Relaxed structures from a DFT study of a Ge dangling bond (backed by two Ge and one O) near the interface of Al2O3 on Ge(001)

They can include metastable forms and reference structures, such as a clean host or a free molecule. Learned potentials proposed many of the starting structures, and made any amorphous part.

A reaction's end (Al52FGe96H4O90, net moment 1 μB), relaxed in r2SCAN:
243
Lattice="11.3521 0 0 0 11.3521 0 0.9681 0.4424 29.8057" pbc="T T T"
O 8.523 8.752 0.083
Ge 5.02 10.577 0.415
Ge 2.063 1.959 0.521
Ge 4.399 4.232 0.479
Ge 7.482 1.428 0.681
Ge 10.597 4.885 0.726
Ge 1.078 6.546 0.809
Ge 7.464 7.449 0.83
Ge 9.88 9.712 0.873
Ge 3.36 0.326 1.89
Ge 5.981 2.942 1.915
Ge 0.303 3.043 1.914
Ge 3.083 5.748 1.952
Ge 5.835 8.807 1.971
Ge 8.855 5.862 2.099
Ge 0.246 8.48 2.07
Ge 8.779 0.074 2.185
Ge 1.761 10.133 3.214
Ge 4.472 7.265 3.327
Ge 10.29 1.566 3.381
Ge 7.345 4.419 3.365
Ge 4.642 1.605 3.497
Ge 1.765 4.316 3.46
Ge 7.339 10.012 3.534
Ge 10.193 7.242 3.619
Ge 0.37 0.148 4.772
Ge 8.81 2.989 4.779
Ge 5.942 5.867 4.776
Ge 3.091 8.696 4.758
Ge 5.99 0.142 4.908
Ge 3.17 2.958 4.903
Ge 0.322 5.758 4.867
Ge 8.777 8.662 4.97
Ge 1.708 7.256 6.229
Ge 4.526 10.065 6.239
Ge 10.262 10.121 6.247
Ge 1.74 1.534 6.282
Ge 7.428 1.577 6.267
Ge 4.569 4.442 6.251
Ge 10.225 4.374 6.253
Ge 7.351 7.214 6.3
Ge 3.149 0.118 7.692
Ge 8.85 0.172 7.689
Ge 0.292 2.968 7.671
Ge 5.99 3.007 7.663
Ge 8.813 5.799 7.675
Ge 3.14 5.852 7.662
Ge 0.288 8.66 7.662
Ge 5.941 8.667 7.681
Ge 4.576 1.564 9.086
Ge 10.248 1.58 9.119
Ge 1.719 4.413 9.078
Ge 7.415 4.392 9.095
Ge 10.223 7.235 9.097
Ge 4.54 7.255 9.098
Ge 1.714 10.063 9.076
Ge 7.396 10.085 9.081
Ge 6.011 0.172 10.529
Ge 3.12 2.962 10.501
Ge 8.816 2.984 10.533
Ge 5.993 5.837 10.469
Ge 11.661 5.828 10.53
Ge 3.102 8.653 10.506
Ge 8.802 8.663 10.521
Ge 11.686 11.504 10.492
Ge 4.565 4.42 11.836
Ge 10.267 4.362 11.941
Ge 7.373 7.224 11.939
Ge 4.524 10.088 11.867
Ge 10.253 10.121 11.877
Ge 1.716 1.535 11.971
Ge 7.437 1.578 11.993
Ge 1.701 7.279 11.974
Ge 5.95 3.054 13.315
Ge 3.151 5.781 13.287
Ge 8.874 5.821 13.331
Ge 5.901 8.68 13.294
Ge 11.602 2.892 13.434
Ge 11.61 8.755 13.371
Ge 3.155 11.462 13.387
Ge 8.947 11.527 13.391
Ge 7.388 10.097 14.597
Ge 4.647 1.522 14.736
Ge 7.499 4.34 14.748
Ge 1.713 4.396 14.691
Ge 4.502 7.226 14.718
Ge 10.277 7.246 14.751
Ge 1.678 10.142 14.879
Ge 10.172 1.628 15.072
Ge 6.439 0.475 15.973
Ge 6.285 6.064 15.983
Ge 8.604 8.572 16.008
Ge 3.076 2.846 16.071
Ge 11.655 5.778 16.144
Ge 2.832 8.371 16.164
Ge 7.862 2.489 16.42
Ge 0.604 0.435 16.574
O 7.385 7.335 16.639
O 1.69 7.07 16.793
O 1.771 1.904 17.079
O 6.361 3.124 17.378
O 9.1 9.496 17.382
H 5.939 11.506 17.369
O 3.609 9.21 17.455
O 3.569 3.559 17.637
F 8.924 5.163 17.68
O 5.778 5.847 17.703
O 8.674 2.231 18.058
O 11.72 10.983 18.079
O 6.484 9.182 18.235
H 9.547 5.598 18.278
Al 5.231 4.233 18.393
Al 0.93 6.697 18.471
Al 6.595 7.356 18.527
Al 1.833 3.134 18.571
Al 4.786 9.194 18.696
O 1.642 5.058 18.851
Al 7.03 2.39 19.002
O 11.404 3.014 18.989
Al 8.327 9.375 18.985
O 5.757 1.259 19.228
O 1.162 8.248 19.155
O 10.648 6.14 19.324
O 8.13 7.57 19.384
Al 11.671 9.744 19.371
Al 9.852 2.195 19.534
O 5.043 7.674 19.558
O 6.579 3.938 19.722
O 4.348 4.78 19.825
O 10.032 9.167 19.848
O 4.446 10.388 19.95
Al 11.213 4.535 20.049
O 7.697 10.654 20.064
O 2.485 2.998 20.227
Al 6.013 11.281 20.236
Al 2.695 4.922 20.346
Al 9.762 7.439 20.341
O 8.09 1.881 20.367
O 10.248 0.675 20.554
O 9.772 3.707 20.693
O 1.343 10.661 20.688
Al 5.609 4.417 21.132
O 2.95 6.567 21.096
Al 3.081 10.464 21.097
O 1.048 4.958 21.31
Al 4.518 7.489 21.254
Al 8.542 11.649 21.359
Al 11.608 0.418 21.646
Al 8.41 3.104 21.625
O 5.645 6.116 21.693
O 11.146 7.369 21.701
O 8.757 6.976 21.828
Al 2.711 2.376 21.872
Al 1.383 6.621 21.918
O 3.429 0.639 22.029
O 3.496 8.977 22.007
O 6.248 11.51 22.012
O 4.558 3.29 22.062
O 6.226 8.505 22.114
O 0.952 1.877 22.319
O 7.258 4.199 22.343
Al 7.056 6.972 22.289
O 8.816 1.651 22.587
O 8.488 10.324 22.687
Al 4.888 0.584 23.077
Al 10.032 7.094 23.054
Al 6.746 9.86 23.116
O 11.258 10.872 23.154
O 2.564 3.237 23.495
O 1.681 6.735 23.586
Al 4.285 3.449 23.811
Al 3.836 9.046 23.761
O 5.093 10.36 23.883
Al 0.884 2.681 24.045
O 7.375 6.428 23.959
Al 9.746 10.236 23.98
Al 7.103 4.57 24.102
O 10.371 5.773 24.23
O 9.998 8.442 24.182
O 4.818 1.821 24.321
Al 8.857 1.82 24.298
O 10.286 2.883 24.438
O 4.425 7.581 24.391
O 5.297 4.757 24.528
O 7.365 2.747 24.586
O 2.573 10.001 24.641
Al 1.035 10.898 24.556
Al 12.121 5.917 24.721
O 7.131 9.108 24.843
O 1.308 1.22 25.049
O 9.017 11.554 25.011
O 0.871 4.231 25.179
Al 9.926 4.393 25.397
Al 4.902 6.327 25.439
Al 7.64 7.456 25.376
O 11.208 10.056 25.589
O 8.148 4.704 25.68
Al 10.718 8.243 25.944
Al 5.165 1.463 26.063
O 12.014 6.962 26.149
O 6.569 11.723 26.193
Al 7.295 3.233 26.341
Al 6.413 9.964 26.277
O 9.043 7.627 26.415
Al 3.237 10.13 26.363
O 3.715 0.563 26.458
O 6.338 6.874 26.476
Al 2.116 1.425 26.749
O 2.763 3.079 26.651
O 3.771 5.863 26.72
Al 8.385 11.667 26.749
O 5.643 2.976 26.831
O 8.5 2.138 26.934
Al 0.912 3.828 26.956
O 2.753 8.492 26.965
O 4.872 9.588 26.967
O 10.449 4.046 27.052
O 1.689 10.958 27.229
Al 2.145 6.816 27.27
O 7.907 9.949 27.335
Al 11.26 10.562 27.44
O 11.935 2.154 27.487
Al 3.473 4.327 27.606
O 9.978 11.733 27.59
O 10.711 8.894 27.663
Al 10.139 2.267 27.77
O 1.781 5.069 27.87
Al 8.98 8.655 27.948
Al 6.397 6.816 28.281
Al 3.885 8.605 28.432
O 6.248 5.179 28.875
O 8.004 7.449 28.905
H 5.543 10.537 28.867
O 2.611 1.352 28.996
O 2.555 7.312 28.973
Al 2.136 11.031 28.995
O 5.252 7.782 29.077
H 10.978 5.056 29.161
O 11.771 10.789 29.307
O 9.621 2.599 29.439
O 3.962 3.763 29.366
O 3.297 9.909 29.458
O 7.323 0.749 29.662

A reaction's end (Al52FGe96H4O90, net moment 1 μB), relaxed in r2SCAN:
243
Lattice="11.3521 0 0 0 11.3521 0 0.9681 0.4424 29.8057" pbc="T T T"
O 8.521 8.75 0.081
Ge 5.014 10.577 0.412
Ge 2.06 1.96 0.521
Ge 4.396 4.234 0.482
Ge 7.477 1.427 0.681
Ge 10.59 4.884 0.723
Ge 1.073 6.544 0.808
Ge 7.459 7.448 0.827
Ge 9.877 9.711 0.873
Ge 3.353 0.323 1.889
Ge 5.974 2.938 1.914
Ge 0.293 3.039 1.91
Ge 3.073 5.743 1.955
Ge 5.825 8.803 1.967
Ge 8.845 5.858 2.096
Ge 0.237 8.475 2.072
Ge 8.77 0.068 2.184
Ge 1.752 10.129 3.213
Ge 4.463 7.262 3.326
Ge 10.28 1.561 3.379
Ge 7.336 4.416 3.363
Ge 4.633 1.6 3.498
Ge 1.753 4.309 3.461
Ge 7.327 10.006 3.533
Ge 10.182 7.234 3.619
Ge 0.358 0.141 4.771
Ge 8.797 2.982 4.775
Ge 5.929 5.86 4.775
Ge 3.078 8.69 4.757
Ge 5.977 0.134 4.907
Ge 3.156 2.95 4.903
Ge 0.306 5.748 4.869
Ge 8.763 8.653 4.969
Ge 1.692 7.248 6.226
Ge 4.511 10.057 6.24
Ge 10.247 10.113 6.245
Ge 1.726 1.524 6.283
Ge 7.414 1.571 6.263
Ge 4.555 4.434 6.25
Ge 10.207 4.362 6.256
Ge 7.337 7.204 6.301
Ge 8.834 0.165 7.685
Ge 0.274 2.955 7.672
Ge 5.975 2.997 7.661
Ge 3.119 5.84 7.657
Ge 8.793 5.784 7.678
Ge 0.269 8.647 7.659
Ge 5.925 8.656 7.678
Ge 3.131 11.458 7.694
Ge 4.558 1.556 9.084
Ge 10.229 1.566 9.123
Ge 1.697 4.404 9.077
Ge 7.393 4.377 9.104
Ge 4.518 7.243 9.091
Ge 10.204 7.22 9.097
Ge 1.692 10.047 9.075
Ge 7.378 10.079 9.074
Ge 5.991 0.16 10.523
Ge 3.094 2.948 10.494
Ge 8.802 2.971 10.541
Ge 5.96 5.823 10.466
Ge 11.638 5.812 10.535
Ge 3.083 8.638 10.502
Ge 8.775 8.647 10.508
Ge 11.663 11.483 10.492
Ge 4.53 4.406 11.839
Ge 7.339 7.216 11.923
Ge 4.502 10.077 11.861
Ge 10.227 10.093 11.873
Ge 1.693 1.52 11.965
Ge 7.416 1.557 11.993
Ge 10.248 4.353 11.957
Ge 1.687 7.262 11.977
Ge 5.92 3.038 13.304
Ge 3.148 5.784 13.306
Ge 8.82 5.815 13.315
Ge 5.864 8.66 13.287
Ge 11.589 2.866 13.435
Ge 11.617 8.761 13.367
Ge 3.132 11.445 13.377
Ge 8.915 11.487 13.39
Ge 7.332 10.08 14.601
Ge 4.64 1.49 14.72
Ge 1.77 4.322 14.693
Ge 7.461 4.327 14.736
Ge 10.187 7.318 14.703
Ge 4.47 7.242 14.752
Ge 1.676 10.135 14.892
Ge 10.153 1.591 15.062
F 10.147 4.343 15.588
Ge 11.473 5.647 15.857
Ge 6.414 0.459 15.989
Ge 6.267 6.063 15.989
Ge 8.557 8.588 16.028
Ge 3.107 2.798 16.102
Ge 2.768 8.346 16.214
Ge 7.849 2.473 16.403
Ge 0.601 0.438 16.585
O 7.462 7.248 16.672
O 1.604 7.093 16.789
O 1.774 1.903 17.096
H 11.152 5.526 17.338
O 6.365 3.134 17.376
O 9.103 9.511 17.38
H 5.866 11.474 17.362
O 3.614 9.205 17.453
O 3.591 3.542 17.648
O 5.781 5.848 17.717
O 8.693 2.305 18.046
O 11.722 10.995 18.091
O 6.492 9.161 18.205
Al 5.237 4.232 18.401
Al 0.995 6.747 18.487
Al 6.604 7.353 18.55
Al 1.845 3.158 18.58
Al 4.794 9.193 18.688
O 1.693 5.08 18.821
Al 7.05 2.409 18.999
O 11.414 3.059 18.979
Al 8.352 9.372 18.992
O 5.78 1.276 19.227
O 1.254 8.299 19.177
O 10.761 6.21 19.36
O 8.145 7.575 19.393
Al 11.705 9.758 19.386
Al 9.874 2.225 19.533
O 5.058 7.683 19.567
O 6.602 3.957 19.719
O 4.364 4.779 19.834
O 10.062 9.17 19.839
O 4.466 10.397 19.939
Al 11.214 4.588 20.04
O 7.712 10.661 20.053
O 2.497 3.007 20.23
Al 6.028 11.294 20.231
Al 2.708 4.935 20.343
Al 9.8 7.437 20.331
O 8.116 1.895 20.355
O 10.268 0.697 20.551
O 9.781 3.737 20.687
O 1.362 10.688 20.696
Al 5.628 4.425 21.137
O 2.97 6.576 21.1
Al 3.101 10.475 21.093
O 1.068 4.968 21.302
Al 4.535 7.498 21.263
Al 8.557 11.662 21.352
Al 8.428 3.119 21.62
Al 11.622 0.436 21.651
O 5.667 6.126 21.692
O 11.177 7.4 21.732
O 8.785 6.974 21.82
Al 2.725 2.388 21.874
Al 1.403 6.627 21.925
O 3.45 0.651 22.024
O 3.517 8.991 22.007
O 6.267 11.524 22.005
O 4.578 3.294 22.066
O 6.248 8.513 22.111
O 0.967 1.891 22.326
O 7.271 4.207 22.34
Al 7.083 6.98 22.281
O 8.827 1.664 22.581
O 8.504 10.335 22.681
Al 4.907 0.599 23.072
Al 10.046 7.106 23.059
Al 6.763 9.869 23.115
O 11.269 10.885 23.156
O 2.58 3.248 23.499
O 1.721 6.714 23.593
Al 4.301 3.458 23.813
Al 3.852 9.062 23.762
O 5.111 10.374 23.877
O 7.396 6.437 23.954
Al 9.758 10.246 23.978
Al 0.9 2.69 24.05
Al 7.117 4.582 24.1
O 10.387 5.783 24.233
O 10 8.453 24.188
O 4.83 1.828 24.323
Al 8.868 1.829 24.294
O 10.295 2.892 24.437
O 4.443 7.597 24.39
O 5.311 4.769 24.526
O 7.375 2.756 24.581
O 2.586 10.011 24.642
Al 1.047 10.908 24.558
Al 12.136 5.921 24.723
O 7.142 9.116 24.842
O 9.025 11.563 25.007
O 1.318 1.228 25.056
O 0.878 4.235 25.185
Al 9.939 4.401 25.397
Al 4.908 6.337 25.437
Al 7.65 7.463 25.375
O 11.219 10.064 25.59
O 8.159 4.711 25.678
Al 10.724 8.25 25.946
Al 5.173 1.469 26.064
O 12.022 6.971 26.148
O 6.577 11.729 26.193
Al 7.304 3.24 26.337
Al 6.421 9.969 26.276
O 9.05 7.63 26.417
Al 3.245 10.137 26.366
O 3.723 0.57 26.463
O 6.346 6.879 26.473
O 2.768 3.086 26.659
O 3.776 5.871 26.718
Al 8.392 11.674 26.746
Al 2.123 1.431 26.759
O 5.653 2.982 26.829
O 8.507 2.144 26.933
Al 0.917 3.832 26.961
O 2.759 8.5 26.968
O 4.88 9.593 26.966
O 10.455 4.051 27.055
O 1.695 10.963 27.232
Al 2.15 6.824 27.271
O 7.915 9.954 27.334
Al 11.265 10.568 27.439
O 11.94 2.16 27.495
Al 3.476 4.337 27.608
O 9.984 11.738 27.589
O 10.716 8.901 27.663
Al 10.143 2.272 27.772
O 1.785 5.078 27.872
Al 8.985 8.659 27.949
Al 6.398 6.819 28.279
Al 3.888 8.609 28.436
O 6.242 5.183 28.877
O 8.005 7.449 28.902
H 5.54 10.54 28.862
O 2.615 1.353 28.993
O 2.556 7.317 28.975
Al 2.138 11.032 28.999
O 5.255 7.786 29.077
H 10.973 5.056 29.157
O 11.773 10.792 29.311
O 9.618 2.599 29.442
O 3.96 3.766 29.367
O 3.3 9.912 29.464
O 7.318 0.75 29.662

A reaction's end (Al52FGe96H4O90, net moment 1 μB), relaxed in r2SCAN:
243
Lattice="11.3521 0 0 0 11.3521 0 0.9681 0.4424 29.8057" pbc="T T T"
O 8.527 8.748 0.082
Ge 5.025 10.57 0.42
Ge 2.067 1.959 0.521
Ge 4.401 4.232 0.48
Ge 7.484 1.423 0.685
Ge 10.602 4.877 0.729
Ge 1.082 6.541 0.809
Ge 7.468 7.444 0.826
Ge 9.883 9.708 0.874
Ge 3.363 0.318 1.889
Ge 5.981 2.935 1.916
Ge 0.308 3.035 1.917
Ge 3.084 5.741 1.956
Ge 5.84 8.798 1.974
Ge 8.857 5.854 2.098
Ge 0.247 8.471 2.072
Ge 8.782 0.066 2.188
Ge 1.768 10.12 3.217
Ge 4.479 7.254 3.332
Ge 10.298 1.552 3.383
Ge 7.351 4.408 3.367
Ge 4.646 1.592 3.5
Ge 1.769 4.305 3.466
Ge 7.344 9.999 3.539
Ge 10.197 7.228 3.623
Ge 0.377 0.134 4.775
Ge 8.817 2.973 4.776
Ge 5.947 5.853 4.779
Ge 3.097 8.682 4.761
Ge 5.994 0.127 4.911
Ge 3.173 2.942 4.906
Ge 0.324 5.742 4.874
Ge 8.781 8.645 4.974
Ge 1.715 7.239 6.233
Ge 4.532 10.048 6.248
Ge 10.27 10.102 6.249
Ge 1.747 1.515 6.29
Ge 7.439 1.56 6.266
Ge 4.575 4.425 6.254
Ge 10.225 4.352 6.261
Ge 7.356 7.196 6.308
Ge 8.858 0.151 7.688
Ge 0.295 2.945 7.678
Ge 6.003 2.989 7.657
Ge 3.146 5.831 7.663
Ge 8.813 5.773 7.683
Ge 0.293 8.637 7.661
Ge 5.946 8.646 7.688
Ge 3.154 11.449 7.7
Ge 4.597 1.546 9.081
Ge 10.254 1.549 9.129
Ge 1.723 4.393 9.083
Ge 7.409 4.37 9.113
Ge 4.543 7.232 9.106
Ge 10.233 7.204 9.099
Ge 1.716 10.034 9.082
Ge 7.41 10.062 9.086
Ge 3.14 2.942 10.481
Ge 8.825 2.961 10.534
Ge 5.981 5.811 10.486
Ge 11.673 5.809 10.541
Ge 3.105 8.626 10.509
Ge 8.806 8.616 10.513
Ge 6.027 11.503 10.525
Ge 11.687 11.464 10.497
Ge 1.754 1.504 11.935
Ge 10.269 4.345 11.948
Ge 4.538 4.402 11.864
Ge 7.377 7.192 11.949
Ge 4.537 10.066 11.859
Ge 10.258 10.054 11.883
Ge 7.438 1.568 11.999
Ge 1.711 7.258 11.999
Ge 5.937 3.036 13.313
Ge 3.152 5.781 13.336
Ge 8.87 5.791 13.345
Ge 5.896 8.649 13.281
Ge 11.683 2.881 13.36
Ge 11.645 8.736 13.404
Ge 3.172 11.432 13.366
Ge 8.912 11.439 13.352
Ge 7.358 10.062 14.618
Ge 4.648 1.491 14.728
Ge 1.737 4.337 14.732
Ge 7.465 4.333 14.757
Ge 4.514 7.233 14.761
Ge 10.226 7.278 14.764
Ge 10.45 1.349 14.872
Ge 1.771 10.083 14.903
H 9.509 2.311 15.62
Ge 6.426 0.449 15.986
Ge 11.469 5.626 16.044
Ge 6.271 6.059 15.987
Ge 8.575 8.567 16.045
Ge 3.096 2.794 16.097
F 10.103 4.418 16.161
Ge 2.868 8.349 16.217
Ge 7.686 2.545 16.449
Ge 0.728 0.334 16.552
O 7.455 7.249 16.688
O 1.744 7.09 16.838
O 1.784 1.86 17.082
O 6.239 3.135 17.405
O 3.65 9.3 17.437
O 9.094 9.514 17.387
H 5.918 11.494 17.382
O 3.535 3.553 17.653
O 5.756 5.857 17.712
O 8.604 2.331 18.034
O 11.684 10.99 18.072
O 6.492 9.175 18.219
Al 5.176 4.263 18.413
Al 1.011 6.777 18.483
Al 6.592 7.361 18.541
Al 1.817 3.133 18.571
Al 4.797 9.217 18.698
O 1.631 5.064 18.819
O 11.386 3.04 18.946
Al 6.99 2.421 19.035
Al 8.335 9.383 18.998
O 1.251 8.322 19.192
O 5.736 1.277 19.257
O 10.745 6.233 19.286
O 8.128 7.581 19.391
Al 11.684 9.77 19.383
Al 9.837 2.238 19.506
O 5.035 7.69 19.555
O 6.559 3.982 19.722
O 4.318 4.794 19.847
O 10.044 9.178 19.84
Al 11.199 4.605 19.968
O 4.457 10.397 19.964
O 7.697 10.676 20.059
O 2.466 3.001 20.227
Al 2.657 4.927 20.341
Al 9.781 7.435 20.309
Al 6.012 11.296 20.255
O 8.09 1.914 20.357
O 10.244 0.715 20.538
O 9.755 3.764 20.637
O 1.343 10.708 20.689
Al 5.597 4.441 21.146
O 2.927 6.58 21.077
Al 3.077 10.479 21.098
Al 4.492 7.497 21.245
O 1.021 4.972 21.279
Al 8.544 0.328 21.354
Al 11.598 0.453 21.642
Al 8.425 3.146 21.61
O 5.633 6.142 21.696
O 11.143 7.395 21.708
O 8.76 6.971 21.808
Al 2.705 2.389 21.875
Al 1.365 6.627 21.909
O 3.43 0.654 22.032
O 3.492 8.987 22.006
O 6.258 11.539 22.022
O 4.559 3.299 22.067
O 6.242 8.533 22.108
O 0.947 1.901 22.326
O 7.257 4.222 22.336
Al 7.059 6.993 22.276
O 8.83 1.691 22.573
O 8.493 10.354 22.682
Al 10.019 7.108 23.046
Al 4.888 0.604 23.081
Al 6.753 9.881 23.118
O 11.256 10.896 23.148
O 2.562 3.257 23.496
O 1.692 6.722 23.574
Al 4.283 3.464 23.815
Al 3.838 9.063 23.759
O 7.379 6.447 23.95
O 5.093 10.377 23.878
Al 0.882 2.699 24.049
Al 9.749 10.255 23.976
Al 7.104 4.59 24.098
O 10.369 5.79 24.228
O 9.988 8.458 24.176
O 4.814 1.836 24.327
Al 8.858 1.84 24.288
O 10.285 2.901 24.44
O 4.426 7.598 24.392
O 5.298 4.774 24.524
Al 1.035 10.915 24.55
O 7.364 2.764 24.579
O 2.572 10.015 24.639
Al 12.119 5.929 24.715
O 7.131 9.126 24.843
O 9.015 11.575 25.003
O 1.307 1.235 25.05
O 0.867 4.246 25.183
Al 9.926 4.411 25.398
Al 4.9 6.342 25.438
Al 7.639 7.472 25.371
O 11.204 10.071 25.58
O 8.146 4.72 25.677
Al 10.714 8.256 25.936
Al 5.161 1.476 26.067
O 12.014 6.978 26.141
O 6.566 11.737 26.194
Al 7.293 3.248 26.336
Al 6.412 9.977 26.279
O 9.041 7.638 26.411
Al 3.235 10.141 26.362
O 3.713 0.574 26.461
O 6.338 6.885 26.472
O 2.761 3.091 26.652
O 3.77 5.875 26.719
Al 8.384 11.683 26.744
Al 2.113 1.438 26.751
O 5.642 2.991 26.829
O 8.496 2.153 26.936
Al 0.908 3.841 26.958
O 2.751 8.504 26.966
O 4.871 9.599 26.965
O 10.446 4.06 27.055
O 1.685 10.969 27.227
Al 2.143 6.828 27.268
O 7.908 9.962 27.333
Al 11.257 10.574 27.435
O 11.932 2.168 27.489
Al 3.471 4.339 27.607
O 9.977 11.746 27.583
O 10.709 8.907 27.655
Al 10.136 2.279 27.77
O 1.779 5.082 27.869
Al 8.979 8.665 27.944
Al 6.396 6.823 28.279
Al 3.883 8.614 28.432
O 6.248 5.186 28.877
O 8.004 7.454 28.901
H 5.55 10.527 28.872
O 2.607 1.358 28.994
O 2.553 7.321 28.973
Al 2.132 11.037 28.994
O 5.25 7.789 29.073
H 10.983 5.043 29.165
O 11.768 10.793 29.306
O 9.621 2.599 29.444
O 3.962 3.768 29.365
O 3.295 9.918 29.458
O 7.327 0.743 29.666
